Relaxed structures from a DFT study of C on Si's site at the C core of the basal 90° Shockley partial in SiC (P63mc)

They can include metastable forms and reference structures, such as a clean host or a free molecule. Learned potentials proposed many of the starting structures, and made any amorphous part.

The defect in the dipole's cell (C449Si447), relaxed in r2SCAN:
896
Lattice="19.5304 -20.1947 -1.4829 17.7455 20.1947 1.5496 0 0 12.3107" pbc="T T T"
C 7.018 -2.978 -0.085
Si 5.34 -2.254 -0.104
C 19.104 -17.97 -0.037
Si 20.902 -17.345 -0.037
C 20.984 -15.451 -0.012
C 15.689 -15.423 -0.016
Si 17.462 -14.8 -0.01
Si 22.776 -14.827 -0.005
C 17.498 -12.906 0.012
C 22.814 -12.921 0.022
Si 15.735 -12.273 0.014
Si 21.04 -12.285 0.02
Si 26.389 -12.317 0.045
C 10.429 -10.414 0.024
C 15.734 -10.393 0.033
C 21.05 -10.389 0.04
Si 13.961 -9.776 0.034
Si 19.269 -9.757 0.041
Si 24.618 -9.748 0.05
C 8.652 -7.946 0.005
Si 10.425 -7.348 0.036
C 31.813 -5.318 0.026
Si 6.939 -4.851 -0.033
Si 28.178 -4.576 0.036
C 12.163 -2.861 -0.047
C 33.738 -2.812 -0.009
C 28.168 -2.602 0.001
Si 31.969 -2.15 -0.024
C 26.398 -10.398 0.052
C 13.938 -7.898 0.053
C 19.246 -7.861 0.061
C 24.613 -7.83 0.065
C 29.973 -7.827 0.052
Si 15.688 -7.247 0.057
Si 21.018 -7.229 0.067
Si 26.398 -7.178 0.067
C 10.423 -5.495 0.056
C 15.628 -5.357 0.078
C 20.962 -5.337 0.088
C 26.381 -5.256 0.081
Si 12.15 -4.787 0.052
Si 17.377 -4.722 0.086
Si 22.732 -4.692 0.096
C 17.235 -2.832 0.098
C 22.613 -2.798 0.126
Si 10.359 -2.396 0.117
Si 15.425 -2.209 0.11
Si 20.783 -2.186 0.119
Si 26.222 -2.075 0.133
C 20.573 -0.302 0.14
Si 18.768 0.324 0.13
C 15.26 -0.332 0.156
Si 13.43 0.221 0.179
Si 24.045 0.37 0.197
C 25.84 -0.219 0.302
C 9.904 -0.576 0.448
C 8.32 -0.561 1.094
C 29.621 -0.195 1.302
C 4.444 -2.876 1.447
Si 7.919 -2.394 1.428
Si 2.719 -2.214 1.45
C 2.936 -0.318 1.409
Si 4.764 0.292 1.363
Si 31.412 0.386 1.423
C 4.941 2.183 1.427
Si 6.781 2.765 1.436
Si 18.246 -17.332 1.504
C 23.658 -15.472 1.53
C 18.328 -15.44 1.526
Si 14.833 -14.775 1.527
Si 20.11 -14.811 1.53
C 14.856 -12.891 1.549
Si 7.771 -7.347 1.537
C 7.789 -5.49 1.519
C 30.999 -2.759 1.528
Si 34.672 -2.186 1.523
Si 29.208 -2.051 1.499
C 34.882 -0.291 1.486
Si 36.686 0.333 1.498
C 31.587 2.275 1.497
Si 33.361 2.883 1.51
Si 28.166 3.021 1.525
C 6.821 4.674 1.493
C 28.179 4.87 1.541
Si 29.948 5.452 1.538
Si 10.429 10.436 1.543
C 15.801 12.308 1.529
C 21.102 12.284 1.533
Si 17.586 12.93 1.526
Si 22.874 12.888 1.534
Si 12.242 12.973 1.528
C 17.647 14.824 1.504
C 22.912 14.764 1.51
Si 14.1 15.484 1.502
Si 19.438 15.452 1.499
C 19.559 17.349 1.468
Si 17.815 17.995 1.468
C 20.149 -12.911 1.554
C 25.488 -12.946 1.577
Si 13.091 -12.269 1.551
Si 18.381 -12.28 1.555
Si 23.712 -12.295 1.567
C 13.087 -10.402 1.568
C 18.385 -10.39 1.575
C 23.723 -10.389 1.584
Si 11.313 -9.802 1.565
Si 16.61 -9.758 1.575
Si 21.94 -9.753 1.583
Si 27.291 -9.749 1.594
C 11.301 -7.939 1.576
C 16.581 -7.866 1.593
C 21.924 -7.849 1.602
C 27.295 -7.819 1.602
Si 13.048 -7.284 1.587
Si 18.346 -7.238 1.601
Si 23.704 -7.209 1.608
Si 29.079 -7.172 1.589
C 13.011 -5.403 1.607
C 18.284 -5.349 1.622
C 23.661 -5.309 1.628
C 29.092 -5.237 1.577
Si 9.555 -4.915 1.596
Si 14.747 -4.742 1.629
Si 20.044 -4.711 1.63
Si 30.924 -4.661 1.562
Si 25.442 -4.645 1.631
C 9.604 -3.084 1.641
Si 12.874 -2.253 1.632
Si 18.101 -2.2 1.647
C 10.51 2.077 1.649
C 15.936 2.199 1.65
C 21.248 2.23 1.647
C 26.43 2.39 1.639
Si 12.305 2.749 1.639
Si 17.699 2.836 1.64
Si 22.986 2.877 1.646
C 12.24 4.658 1.6
C 17.614 4.724 1.612
C 22.921 4.761 1.611
Si 8.629 5.281 1.559
Si 14.02 5.323 1.603
Si 19.378 5.364 1.608
Si 24.664 5.432 1.596
C 8.637 7.215 1.554
C 13.991 7.233 1.578
C 19.339 7.257 1.583
C 24.643 7.303 1.577
C 29.954 7.322 1.559
Si 12.204 7.859 1.569
Si 17.558 7.877 1.578
Si 22.869 7.895 1.579
Si 28.18 7.923 1.563
C 12.206 9.774 1.55
C 17.551 9.769 1.556
C 22.858 9.767 1.562
Si 15.776 10.405 1.55
Si 21.09 10.397 1.556
Si 26.399 10.384 1.566
C 14.648 -2.853 1.664
C 19.916 -2.819 1.651
C 25.347 -2.746 1.669
Si 23.481 -2.156 1.669
C 17.916 -0.316 1.67
C 23.216 -0.278 1.722
Si 16.105 0.308 1.685
Si 21.416 0.339 1.683
C 12.58 -0.381 1.762
Si 10.71 0.181 1.888
Si 26.622 0.545 1.884
Si 7.499 0.204 2.744
Si 28.832 0.548 2.806
C 5.628 -0.361 2.872
C 19.104 -17.969 3.041
Si 20.903 -17.345 3.04
Si 6.944 -4.851 3.043
C 7.036 -2.979 2.986
Si 5.35 -2.255 2.969
C 32.238 -0.263 2.976
Si 2.077 0.32 2.957
Si 34.037 0.349 3.02
C 7.688 2.102 2.966
C 2.243 2.213 2.98
C 34.206 2.24 3.046
C 29.009 2.395 3.042
Si 4.058 2.825 2.975
Si 30.767 2.944 3.043
Si 5.931 5.331 3.033
C 14.978 14.84 3.044
C 20.293 14.807 3.044
Si 22.075 15.422 3.04
Si 16.781 15.464 3.039
C 16.899 17.363 3.013
C 20.984 -15.45 3.065
C 15.689 -15.423 3.062
Si 17.462 -14.799 3.068
Si 22.777 -14.827 3.073
C 17.498 -12.905 3.09
C 22.814 -12.921 3.1
Si 15.735 -12.271 3.091
Si 21.04 -12.285 3.098
Si 26.389 -12.316 3.123
C 10.429 -10.412 3.101
C 15.733 -10.39 3.11
C 21.049 -10.389 3.118
C 26.398 -10.397 3.13
Si 13.96 -9.771 3.11
Si 19.269 -9.757 3.118
Si 24.618 -9.748 3.127
C 8.649 -7.949 3.083
C 13.935 -7.889 3.127
C 19.244 -7.859 3.138
C 24.613 -7.83 3.143
C 29.972 -7.827 3.129
Si 10.42 -7.354 3.115
Si 15.691 -7.252 3.138
Si 21.017 -7.228 3.144
Si 26.397 -7.178 3.144
C 10.414 -5.506 3.139
C 31.813 -5.318 3.104
Si 28.178 -4.576 3.114
C 33.737 -2.812 3.068
C 28.167 -2.602 3.079
Si 31.969 -2.15 3.053
Si 9.546 2.688 3.139
C 9.529 4.622 3.117
C 14.935 4.706 3.149
C 25.545 4.833 3.136
C 30.812 4.818 3.071
Si 11.323 5.288 3.131
Si 16.709 5.351 3.145
Si 22.03 5.382 3.146
Si 27.3 5.468 3.091
C 11.312 7.213 3.109
C 16.671 7.25 3.121
C 21.996 7.268 3.122
C 27.295 7.328 3.1
Si 9.531 7.861 3.094
Si 14.884 7.869 3.114
Si 20.22 7.883 3.119
Si 25.52 7.915 3.112
C 9.536 9.785 3.083
C 14.882 9.769 3.093
C 20.208 9.767 3.098
C 25.512 9.776 3.105
Si 13.105 10.413 3.086
Si 18.439 10.402 3.092
Si 23.739 10.388 3.098
C 13.127 12.326 3.069
C 18.459 12.298 3.069
C 23.743 12.261 3.078
Si 14.921 12.943 3.065
Si 20.236 12.918 3.067
C 15.638 -5.369 3.163
C 20.961 -5.336 3.165
C 26.381 -5.256 3.159
Si 12.138 -4.813 3.157
Si 17.385 -4.724 3.169
Si 22.731 -4.692 3.173
C 12.092 -2.93 3.184
C 17.269 -2.833 3.193
C 22.611 -2.798 3.202
Si 10.332 -2.405 3.228
Si 15.475 -2.215 3.204
Si 20.781 -2.187 3.195
Si 26.221 -2.075 3.211
C 15.254 -0.333 3.232
C 20.572 -0.303 3.217
Si 18.767 0.321 3.207
C 13.245 2.164 3.197
C 18.603 2.214 3.183
C 23.866 2.26 3.191
Si 15.019 2.815 3.183
Si 20.355 2.851 3.181
Si 25.569 2.971 3.176
C 20.275 4.737 3.151
Si 13.429 0.273 3.274
Si 24.045 0.37 3.274
C 25.84 -0.219 3.379
C 9.903 -0.574 3.526
C 8.316 -0.558 4.176
C 29.621 -0.195 4.38
Si 4.765 0.291 4.44
C 4.452 -2.875 4.523
Si 7.905 -2.391 4.519
Si 2.724 -2.215 4.526
C 2.937 -0.319 4.486
Si 31.412 0.386 4.501
C 4.941 2.182 4.505
Si 6.78 2.765 4.514
C 19.561 17.349 4.546
Si 17.815 17.995 4.546
C 18.01 19.891 4.519
Si 18.246 -17.332 4.582
C 23.658 -15.472 4.607
C 18.328 -15.44 4.603
Si 14.833 -14.774 4.605
Si 20.11 -14.811 4.608
C 14.856 -12.89 4.627
C 20.15 -12.911 4.632
Si 13.091 -12.267 4.628
Si 18.381 -12.28 4.633
Si 23.711 -12.295 4.644
C 13.088 -10.4 4.646
Si 11.313 -9.803 4.644
Si 7.769 -7.348 4.616
C 7.785 -5.492 4.599
Si 30.924 -4.661 4.64
C 30.999 -2.759 4.606
Si 34.672 -2.186 4.601
Si 29.208 -2.051 4.577
C 34.882 -0.291 4.564
Si 36.686 0.333 4.575
C 31.587 2.275 4.574
Si 33.361 2.883 4.587
Si 28.166 3.022 4.603
C 6.822 4.674 4.571
C 28.179 4.87 4.618
Si 8.628 5.284 4.638
Si 29.948 5.453 4.616
C 8.636 7.216 4.633
C 29.954 7.323 4.637
Si 12.204 7.859 4.647
Si 28.18 7.924 4.64
C 12.206 9.774 4.628
C 17.551 9.77 4.634
C 22.858 9.768 4.64
Si 10.429 10.436 4.621
Si 15.776 10.405 4.628
Si 21.09 10.397 4.633
Si 26.398 10.382 4.643
C 15.801 12.308 4.607
C 21.103 12.284 4.611
Si 17.586 12.931 4.604
Si 22.875 12.888 4.612
Si 12.242 12.973 4.605
C 17.648 14.824 4.582
C 22.916 14.765 4.587
Si 14.1 15.484 4.579
Si 19.439 15.452 4.577
C 25.488 -12.946 4.654
C 18.385 -10.39 4.653
C 23.723 -10.389 4.661
Si 16.61 -9.76 4.654
Si 21.939 -9.753 4.661
Si 27.291 -9.748 4.672
C 11.301 -7.941 4.655
C 16.582 -7.87 4.675
C 21.923 -7.848 4.68
C 27.295 -7.819 4.679
Si 13.05 -7.29 4.671
Si 18.346 -7.239 4.681
Si 23.703 -7.208 4.685
Si 29.079 -7.172 4.667
C 13.015 -5.416 4.699
C 18.288 -5.352 4.704
C 23.66 -5.309 4.706
C 29.092 -5.237 4.654
Si 9.549 -4.916 4.68
Si 14.748 -4.748 4.708
Si 20.047 -4.712 4.71
Si 25.441 -4.645 4.709
C 9.574 -3.085 4.744
C 14.65 -2.857 4.741
C 19.926 -2.819 4.735
C 25.345 -2.745 4.747
Si 18.118 -2.2 4.735
Si 23.478 -2.157 4.748
C 17.917 -0.316 4.749
C 10.511 2.082 4.726
C 15.937 2.201 4.728
C 21.247 2.229 4.725
C 26.43 2.39 4.716
Si 12.305 2.764 4.724
Si 17.7 2.836 4.719
Si 22.986 2.877 4.724
C 12.238 4.667 4.682
C 17.615 4.725 4.69
C 22.921 4.761 4.689
Si 14.021 5.328 4.681
Si 19.379 5.364 4.686
Si 24.663 5.432 4.674
C 13.992 7.236 4.656
C 19.339 7.257 4.661
C 24.643 7.302 4.655
Si 17.558 7.878 4.656
Si 22.869 7.895 4.657
Si 12.87 -2.261 4.761
C 12.577 -0.38 4.842
C 23.215 -0.279 4.799
Si 16.105 0.309 4.761
Si 21.415 0.337 4.761
Si 10.708 0.184 4.968
Si 26.622 0.545 4.961
Si 7.498 0.205 5.825
Si 28.833 0.549 5.883
C 5.627 -0.361 5.951
Si 2.077 0.32 6.034
C 7.688 2.103 6.044
C 19.104 -17.969 6.118
Si 20.903 -17.345 6.118
C 20.984 -15.45 6.143
C 15.689 -15.423 6.139
Si 17.462 -14.799 6.145
Si 6.944 -4.85 6.124
C 7.032 -2.978 6.077
C 33.737 -2.812 6.146
Si 5.348 -2.254 6.053
Si 31.969 -2.15 6.131
C 32.238 -0.263 6.053
Si 34.037 0.349 6.098
C 2.243 2.213 6.057
C 34.206 2.24 6.124
C 29.009 2.395 6.119
Si 4.058 2.825 6.052
Si 30.768 2.945 6.121
C 30.812 4.818 6.149
Si 5.931 5.331 6.111
C 13.127 12.326 6.147
C 18.46 12.299 6.147
Si 14.921 12.943 6.142
Si 20.237 12.919 6.145
C 14.978 14.84 6.122
C 20.295 14.808 6.121
Si 22.078 15.423 6.117
Si 16.781 15.464 6.117
C 16.898 17.363 6.09
Si 22.776 -14.827 6.15
C 17.498 -12.905 6.168
C 22.813 -12.921 6.177
Si 15.735 -12.271 6.169
Si 21.04 -12.285 6.175
Si 26.389 -12.316 6.201
C 10.429 -10.412 6.18
C 15.733 -10.39 6.189
C 21.049 -10.389 6.195
C 26.398 -10.398 6.207
Si 13.96 -9.771 6.19
Si 19.269 -9.757 6.197
Si 24.618 -9.748 6.205
C 8.649 -7.949 6.161
C 13.935 -7.89 6.211
C 19.244 -7.86 6.218
C 24.613 -7.83 6.221
C 29.973 -7.827 6.207
Si 10.421 -7.353 6.194
Si 15.691 -7.252 6.218
Si 21.017 -7.228 6.223
Si 26.397 -7.178 6.222
C 10.415 -5.505 6.22
C 15.638 -5.369 6.244
C 20.96 -5.336 6.246
C 26.381 -5.256 6.236
C 31.813 -5.318 6.182
Si 12.139 -4.813 6.248
Si 17.385 -4.724 6.249
Si 28.178 -4.576 6.191
C 28.167 -2.602 6.156
Si 9.546 2.688 6.217
C 9.529 4.622 6.196
C 14.935 4.706 6.227
C 20.275 4.737 6.229
C 25.545 4.833 6.214
Si 11.322 5.289 6.212
Si 16.709 5.351 6.223
Si 22.03 5.382 6.224
Si 27.3 5.468 6.168
C 11.311 7.214 6.189
C 16.671 7.25 6.198
C 21.996 7.268 6.2
C 27.295 7.329 6.177
Si 9.531 7.861 6.173
Si 14.884 7.869 6.193
Si 20.22 7.883 6.197
Si 25.52 7.914 6.19
C 9.536 9.786 6.161
C 14.882 9.769 6.171
C 20.208 9.767 6.176
C 25.512 9.775 6.184
Si 13.105 10.414 6.164
Si 18.439 10.403 6.17
Si 23.739 10.387 6.176
C 23.742 12.261 6.156
Si 22.731 -4.692 6.252
C 12.092 -2.93 6.317
C 17.269 -2.833 6.274
C 22.611 -2.798 6.284
Si 10.333 -2.403 6.318
Si 15.475 -2.215 6.283
Si 20.78 -2.187 6.279
Si 26.221 -2.075 6.288
C 15.254 -0.333 6.309
C 20.572 -0.304 6.296
Si 18.767 0.321 6.287
C 13.246 2.165 6.278
C 18.604 2.214 6.262
C 23.866 2.261 6.269
Si 15.019 2.815 6.263
Si 20.356 2.851 6.259
Si 25.569 2.971 6.253
Si 13.427 0.273 6.356
Si 24.045 0.37 6.352
C 25.84 -0.219 6.457
C 9.903 -0.572 6.606
C 8.317 -0.558 7.256
C 29.621 -0.195 7.457
Si 4.763 0.292 7.518
C 4.444 -2.875 7.6
Si 7.916 -2.391 7.608
Si 2.719 -2.214 7.603
C 2.935 -0.318 7.564
C 34.882 -0.291 7.642
Si 31.412 0.386 7.579
C 4.94 2.183 7.583
Si 6.78 2.766 7.592
C 6.821 4.674 7.649
C 19.561 17.349 7.621
Si 17.816 17.995 7.622
C 18.01 19.891 7.596
Si 18.246 -17.332 7.66
C 23.657 -15.472 7.685
C 18.328 -15.44 7.681
Si 14.833 -14.775 7.682
Si 20.11 -14.811 7.686
C 14.856 -12.891 7.704
C 20.15 -12.911 7.71
C 25.488 -12.946 7.732
Si 13.091 -12.269 7.706
Si 18.381 -12.28 7.711
Si 23.711 -12.295 7.722
C 13.087 -10.402 7.723
C 18.385 -10.39 7.731
C 23.723 -10.389 7.739
Si 11.313 -9.802 7.722
Si 16.61 -9.759 7.733
Si 21.94 -9.753 7.739
Si 27.291 -9.748 7.75
C 11.302 -7.939 7.734
Si 7.771 -7.346 7.694
Si 29.079 -7.172 7.745
C 7.789 -5.489 7.678
C 29.092 -5.237 7.732
Si 30.924 -4.661 7.718
C 30.999 -2.759 7.683
Si 34.672 -2.186 7.678
Si 29.208 -2.051 7.655
Si 36.686 0.333 7.653
C 31.587 2.275 7.652
Si 33.361 2.883 7.665
Si 28.166 3.022 7.68
C 28.179 4.87 7.696
Si 8.628 5.282 7.717
Si 29.948 5.453 7.693
C 8.636 7.215 7.711
C 13.991 7.234 7.734
C 19.339 7.257 7.739
C 24.643 7.303 7.733
C 29.954 7.323 7.714
Si 12.204 7.86 7.725
Si 17.558 7.877 7.734
Si 22.869 7.895 7.735
Si 28.18 7.924 7.718
C 12.206 9.775 7.706
C 17.551 9.769 7.712
C 22.858 9.768 7.718
Si 10.429 10.436 7.699
Si 15.776 10.405 7.706
Si 21.09 10.397 7.711
Si 26.398 10.383 7.721
C 15.801 12.308 7.685
C 21.103 12.284 7.689
Si 17.586 12.931 7.682
Si 22.875 12.889 7.69
Si 12.242 12.973 7.683
C 17.648 14.824 7.659
C 22.916 14.765 7.666
Si 14.1 15.484 7.657
Si 19.439 15.452 7.654
C 16.581 -7.867 7.756
C 21.924 -7.849 7.758
C 27.295 -7.819 7.757
Si 13.049 -7.284 7.755
Si 18.346 -7.238 7.761
Si 23.704 -7.209 7.763
C 13.012 -5.404 7.79
C 18.284 -5.35 7.786
C 23.661 -5.309 7.784
Si 9.555 -4.911 7.764
Si 14.747 -4.742 7.788
Si 20.044 -4.711 7.791
Si 25.442 -4.645 7.787
C 9.599 -3.08 7.846
C 14.648 -2.853 7.819
C 19.916 -2.819 7.819
C 25.347 -2.745 7.824
Si 18.101 -2.201 7.823
Si 23.481 -2.156 7.826
C 17.916 -0.316 7.828
Si 16.105 0.308 7.838
Si 21.416 0.338 7.839
C 10.511 2.078 7.804
C 15.937 2.199 7.807
C 21.248 2.23 7.802
C 26.43 2.39 7.794
Si 12.305 2.753 7.809
Si 17.699 2.836 7.797
Si 22.986 2.877 7.801
C 12.239 4.66 7.763
C 17.614 4.724 7.767
C 22.921 4.761 7.766
Si 14.02 5.324 7.76
Si 19.378 5.364 7.763
Si 24.664 5.432 7.752
Si 12.873 -2.253 7.892
C 12.577 -0.381 7.921
C 23.216 -0.278 7.877
Si 26.622 0.545 8.039
Si 10.707 0.18 8.051
Si 7.495 0.207 8.902
C 5.623 -0.36 9.028
Si 28.833 0.548 8.961
C 7.018 -2.979 9.147
Si 5.339 -2.254 9.127
C 32.238 -0.263 9.131
Si 2.076 0.321 9.112
C 7.687 2.103 9.122
C 2.242 2.213 9.135
Si 4.057 2.826 9.13
C 19.104 -17.97 9.196
Si 20.902 -17.345 9.196
C 20.984 -15.451 9.221
C 15.689 -15.423 9.217
Si 17.462 -14.8 9.223
Si 22.776 -14.827 9.228
C 17.498 -12.906 9.245
Si 15.735 -12.273 9.247
C 8.653 -7.945 9.239
Si 6.939 -4.851 9.2
C 33.738 -2.812 9.224
C 28.168 -2.602 9.234
Si 31.969 -2.15 9.209
Si 34.037 0.349 9.175
C 34.206 2.24 9.201
C 29.009 2.395 9.197
Si 30.767 2.944 9.199
C 30.812 4.818 9.227
Si 5.931 5.331 9.189
Si 27.3 5.468 9.246
C 9.536 9.786 9.238
C 14.882 9.769 9.248
Si 13.105 10.413 9.242
Si 18.439 10.402 9.247
C 13.127 12.326 9.224
C 18.459 12.298 9.225
C 23.743 12.262 9.235
Si 14.921 12.943 9.22
Si 20.236 12.918 9.223
C 14.978 14.84 9.199
C 20.293 14.807 9.199
Si 22.075 15.423 9.195
Si 16.781 15.465 9.194
C 16.899 17.363 9.167
C 22.814 -12.921 9.255
Si 21.04 -12.285 9.253
Si 26.389 -12.316 9.279
C 10.429 -10.414 9.257
C 15.734 -10.393 9.267
C 21.05 -10.389 9.273
C 26.398 -10.398 9.285
Si 13.962 -9.776 9.266
Si 19.269 -9.757 9.274
Si 24.618 -9.748 9.283
C 13.938 -7.898 9.285
C 19.246 -7.861 9.295
C 24.613 -7.83 9.298
C 29.973 -7.827 9.284
Si 10.426 -7.346 9.273
Si 15.688 -7.247 9.299
Si 21.018 -7.229 9.3
Si 26.398 -7.178 9.3
C 10.424 -5.492 9.301
C 15.628 -5.357 9.329
C 20.962 -5.337 9.323
C 26.381 -5.256 9.314
C 31.813 -5.318 9.259
Si 17.377 -4.722 9.332
Si 22.732 -4.692 9.33
Si 28.178 -4.576 9.269
C 18.605 2.215 9.339
C 23.866 2.261 9.347
Si 9.55 2.68 9.296
Si 15.015 2.802 9.343
Si 20.357 2.851 9.336
Si 25.57 2.971 9.331
C 9.53 4.617 9.276
C 14.932 4.698 9.305
C 20.275 4.737 9.307
C 25.545 4.833 9.292
Si 11.322 5.288 9.289
Si 16.707 5.347 9.301
Si 22.03 5.382 9.301
C 11.31 7.214 9.266
C 16.67 7.247 9.276
C 21.996 7.268 9.277
C 27.295 7.328 9.255
Si 9.531 7.861 9.25
Si 14.884 7.868 9.27
Si 20.22 7.883 9.274
Si 25.52 7.915 9.268
C 20.208 9.767 9.253
C 25.513 9.776 9.262
Si 23.74 10.388 9.254
Si 12.151 -4.785 9.354
C 17.235 -2.832 9.369
C 22.613 -2.798 9.36
Si 10.36 -2.395 9.43
Si 15.424 -2.21 9.379
Si 20.783 -2.186 9.355
Si 26.222 -2.075 9.366
C 15.259 -0.332 9.384
C 20.574 -0.302 9.374
Si 13.431 0.226 9.447
Si 18.768 0.324 9.364
Si 24.045 0.37 9.43
C 13.241 2.135 9.368
C 12.163 -2.861 9.545
C 25.84 -0.219 9.535
C 9.895 -0.574 9.688
C 8.313 -0.557 10.331
C 29.621 -0.195 10.535
C 2.935 -0.318 10.642
Si 4.763 0.292 10.596
Si 18.246 -17.332 10.737
C 4.443 -2.875 10.679
Si 7.892 -2.388 10.672
Si 2.718 -2.214 10.682
Si 29.208 -2.051 10.732
C 34.882 -0.291 10.719
Si 36.686 0.333 10.731
Si 31.412 0.386 10.656
C 4.94 2.183 10.661
C 31.587 2.275 10.73
Si 6.78 2.766 10.67
Si 33.361 2.883 10.743
C 6.821 4.674 10.726
C 17.647 14.824 10.737
C 22.913 14.765 10.743
Si 14.1 15.484 10.735
Si 19.438 15.452 10.732
C 19.559 17.349 10.7
Si 17.814 17.995 10.701
C 18.01 19.891 10.674
C 23.657 -15.472 10.763
C 18.328 -15.44 10.759
Si 14.833 -14.775 10.76
Si 20.11 -14.811 10.763
C 14.856 -12.892 10.782
C 20.15 -12.912 10.787
C 25.488 -12.947 10.81
Si 13.091 -12.269 10.784
Si 18.381 -12.28 10.788
Si 23.712 -12.295 10.8
C 13.087 -10.403 10.801
C 18.385 -10.391 10.808
C 23.724 -10.389 10.817
Si 11.312 -9.805 10.799
Si 16.61 -9.76 10.809
Si 21.94 -9.753 10.816
Si 27.291 -9.749 10.827
C 11.301 -7.945 10.81
C 16.583 -7.869 10.83
C 21.925 -7.849 10.835
C 27.295 -7.819 10.835
Si 7.769 -7.348 10.771
Si 13.052 -7.304 10.826
Si 18.347 -7.239 10.837
Si 23.704 -7.209 10.841
Si 29.079 -7.172 10.822
C 7.782 -5.493 10.754
C 29.092 -5.236 10.81
Si 9.542 -4.912 10.835
Si 30.924 -4.661 10.795
C 30.999 -2.759 10.761
Si 34.672 -2.186 10.756
Si 28.166 3.021 10.758
C 12.238 4.661 10.837
C 17.614 4.723 10.845
C 22.921 4.762 10.844
C 28.179 4.87 10.774
Si 8.628 5.281 10.794
Si 14.019 5.323 10.836
Si 19.378 5.364 10.841
Si 24.664 5.432 10.829
Si 29.948 5.452 10.771
C 8.636 7.215 10.788
C 13.991 7.233 10.812
C 19.339 7.257 10.817
C 24.643 7.303 10.811
C 29.954 7.322 10.792
Si 12.204 7.859 10.802
Si 17.557 7.876 10.812
Si 22.869 7.895 10.812
Si 28.18 7.923 10.795
C 12.206 9.774 10.783
C 17.55 9.768 10.79
C 22.858 9.768 10.795
Si 10.429 10.436 10.777
Si 15.776 10.405 10.784
Si 21.09 10.397 10.789
Si 26.4 10.385 10.799
C 15.801 12.308 10.762
C 21.102 12.284 10.766
Si 17.586 12.93 10.759
Si 22.874 12.888 10.768
Si 12.242 12.973 10.761
C 13.015 -5.442 10.854
C 18.287 -5.352 10.86
C 23.661 -5.31 10.861
Si 14.708 -4.719 10.865
Si 20.045 -4.712 10.866
Si 25.442 -4.645 10.864
C 9.551 -3.085 10.9
C 14.448 -2.792 10.901
C 19.921 -2.819 10.89
C 25.347 -2.746 10.902
C 12.858 -2.281 10.921
Si 18.109 -2.198 10.89
Si 23.481 -2.156 10.903
C 17.919 -0.314 10.904
Si 16.108 0.306 10.916
Si 21.417 0.339 10.916
C 10.526 2.059 10.884
C 15.941 2.196 10.883
C 21.249 2.23 10.88
C 26.43 2.39 10.872
Si 12.304 2.755 10.879
Si 17.701 2.835 10.874
Si 22.987 2.877 10.879
C 12.63 -0.583 10.992
C 23.217 -0.278 10.955
Si 10.73 0.14 11.13
Si 26.623 0.545 11.116
Si 7.497 0.205 11.977
Si 28.833 0.548 12.038
C 5.625 -0.36 12.106
C 32.238 -0.263 12.209
Si 2.076 0.321 12.19
C 7.689 2.102 12.199
C 2.242 2.213 12.213
Si 4.057 2.825 12.208
C 16.898 17.363 12.246
Si 34.037 0.349 12.253
C 34.206 2.24 12.279
C 29.009 2.395 12.275
Si 30.767 2.944 12.276
C 9.53 4.616 12.349
C 30.812 4.818 12.304
Si 5.931 5.331 12.266
Si 27.3 5.468 12.324
C 11.311 7.213 12.343
C 27.295 7.328 12.333
Si 9.531 7.861 12.327
Si 14.884 7.868 12.347
Si 25.521 7.915 12.346
C 9.537 9.786 12.316
C 14.882 9.769 12.326
C 20.208 9.767 12.331
C 25.513 9.777 12.339
Si 13.105 10.413 12.319
Si 18.438 10.402 12.325
Si 23.739 10.387 12.331
C 13.127 12.326 12.302
C 18.459 12.298 12.302
C 23.742 12.26 12.312
Si 14.921 12.943 12.298
Si 20.236 12.918 12.3
C 14.977 14.84 12.277
C 20.293 14.807 12.276
Si 22.074 15.423 12.273
Si 16.781 15.464 12.272
C 13.237 2.128 12.413
C 18.605 2.215 12.417
C 23.866 2.261 12.424
Si 9.551 2.677 12.37
Si 15.014 2.799 12.413
Si 20.356 2.851 12.414
Si 25.57 2.971 12.409
C 14.931 4.696 12.382
C 20.275 4.737 12.385
C 25.545 4.833 12.369
Si 11.322 5.287 12.365
Si 16.706 5.346 12.378
Si 22.03 5.382 12.379
C 16.669 7.246 12.354
C 21.996 7.268 12.355
Si 20.219 7.883 12.352
C 18.01 19.891 13.752
